HSE06-D3(BJ)//r2SCAN+rVV10 run on fluorinated (1̄11) surface of monoclinic HfO₂ with 18.3 F atoms per nm², reaction Hf(PMe3)* + 4 F* → Hf vacancy + HfF4(PMe3)(g) at a top Hf atom (originally bonded to already come out onto the surface, 6.3 Å from its site, and has 6 F), restructured surface, 1.31 nm² supercell (remark: not checked against measurements; a state may be metastable; the surface has many rebuilt forms, and lower ones may exist; the surface is metastable, as it has a lower form) finished: desorption energy of the etch product = 3.44 eV
r2SCAN+rVV10 run on fivefold-coordinated site on the α-AlF₃ (011̄2) surface, reaction Al(en)* + 3 F* → Al vacancy + AlF3(en)(g) (en = ethylenediamine) at a top Al atom (originally bonded to 5 F), 1.92 nm^2 surface supercell (remark: not checked against measurements) finished: desorption energy of the etch product = 6.85 eV
r2SCAN+rVV10 run on fluorinated α-Al2O3(0001), with 15.3 F per nm², reaction Al(CH3CN)2* + 3 F* → Al vacancy + AlF3(CH3CN)2(g) at a top Al atom (originally bonded to 3 O and 3 F), 1.37 nm² cell (remark: not checked against measurements; a state may be metastable) finished: desorption energy of the etch product = 3.08 eV
r2SCAN+rVV10 run on F-terminated β-Ga₂O₃(010) (11.6 F/nm²), reaction Ga(HCOO)2* + F* → Ga vacancy + GaF(HCOO)2(g) at a top Ga atom (originally bonded to 3 F and 2 O), 1.37 nm^2 surface supercell (remark: not checked against measurements; the surface is metastable, as it has a lower form) finished: desorption energy of the etch product = 5.92 eV
r2SCAN+rVV10 run on HfF₄(100) + 1 HfF₄ unit, reaction Hf(CH3)* + 3 F* → HfF3(CH3)(g) at the added Hf atom (originally bonded to 6 F), 1.52 nm^2 surface supercell (remark: not checked against measurements) finished: desorption energy of the etch product = 2.02 eV
HSE06-D3(BJ)//r2SCAN+rVV10 run on fluorinated (1̄11) surface of monoclinic HfO₂ with 18.3 F atoms per nm², reaction HfBr3* + F* → Hf vacancy + HfFBr3(g) at a top Hf atom (originally bonded to already come out onto the surface, 6.3 Å from its site, and has 6 F), restructured surface, 1.31 nm² supercell (remark: not checked against measurements; the surface has many rebuilt forms, and lower ones may exist; the surface is metastable, as it has a lower form) finished: desorption energy of the etch product = 2.82 eV
ωB97M-V//r2SCAN+rVV10 run on bare rutile-phase TiO₂(110) slab, reaction Ti(HCOO)4* + 4 H* (on O) → Ti vacancy holding 4 H + Ti(HCOO)4(g) at a top Ti atom (originally bonded to 5 O), 1.15 nm^2 surface supercell (remark: not checked against measurements; a state may be metastable; sensitive to the slab's thickness) finished: desorption energy of the etch product = 3.74 eV
RPBE//r2SCAN+rVV10 run on CuCl2(001), reaction CuH* + Cl* → Cu vacancy + CuHCl(g) at a top Cu atom (originally bonded to 4 Cl), 1.67 nm² cell (remark: not checked against measurements; a lower magnetic state may exist; a state may be metastable; its electronic state is in doubt) finished: desorption energy of the etch product = 2.31 eV
r2SCAN+rVV10 run on amorphous AlOF (a-AlOF), reaction AlBr* + 2 F* → Al vacancy + AlF2Br(g) at a top Al atom (originally bonded to 4 F and 2 O), restructured surface, 1.39 nm² supercell (remark: not checked against measurements; one site of one small amorphous model) finished: desorption energy of the etch product = 5.58 eV
HSE06-D3(BJ)//r2SCAN+rVV10 run on fluorinated (111) facet of bixbyite Y₂O₃ carrying 3.1 F per square nanometre, reaction Y(acac)2* + F* → Y vacancy + YF(acac)2(g) at a top Y atom (originally bonded to 3 O and 3 F), 1.94 nm^2 surface supercell (remark: not checked against measurements; a state may be metastable) finished: desorption energy of the etch product = 7.12 eV
RPBE//r2SCAN+rVV10 run on beta-ZrF₄ (1̄11), reaction Zr(C2H5)2* + 2 F* → Zr vacancy + ZrF2(C2H5)2(g) at a top Zr atom (originally bonded to 6 F), 1.80 nm^2 surface supercell (remark: not checked against measurements) finished: desorption energy of the etch product = -0.07 eV
RPBE//r2SCAN+rVV10 run on NiCl₂(101̄4) surface, reaction Ni(tfac)* + Cl* → Ni vacancy + NiCl(tfac)(g) (tfac = trifluoroacetylacetonate) at a top Ni atom (originally bonded to 5 Cl), 1.44 nm^2 surface supercell (remark: not checked against measurements) finished: desorption energy of the etch product = 0.55 eV
RPBE//r2SCAN+rVV10 run on HfF₄(100) surface, reaction Hf(CH3)4* → Hf vacancy + Hf(CH3)4(g) at a top Hf atom (originally bonded to 6 F), 1.52 nm^2 surface supercell (remark: not checked against measurements) finished: desorption energy of the etch product = -1.20 eV
RPBE//r2SCAN+rVV10 run on fluorinated (101̄0) facet of wurtzite-phase ZnO carrying 11.9 F per square nanometre, reaction Zn* + 2 F* → Zn vacancy + ZnF2(g) at a top Zn atom (originally bonded to 4 F and 1 O), 1.34 nm^2 surface supercell (remark: not checked against measurements; the surface is metastable, as it has a lower form) finished: desorption energy of the etch product = 1.41 eV
RPBE//r2SCAN+rVV10 run on fluorinated (1̄11) surface of monoclinic ZrO₂ with 18.0 F atoms per nm², reaction Zr(py)* + 4 F* → Zr vacancy + ZrF4(py)(g) (py = pyridine) at a top Zr atom (originally bonded to already come out onto the surface, 6.4 Å from its site, and has 6 F), restructured surface, 1.33 nm² supercell (remark: not checked against measurements; includes a rearrangement of the surface; the surface has many rebuilt forms, and lower ones may exist; the surface is metastable, as it has a lower form) finished: desorption energy of the etch product = 0.47 eV
r2SCAN+rVV10 run on InF3(01-12), reaction In(acac)* + 2 F* → In vacancy + InF2(acac)(g) at a top In atom (originally bonded to 6 F), 1.17 nm² cell (remark: not checked against measurements) finished: desorption energy of the etch product = 4.54 eV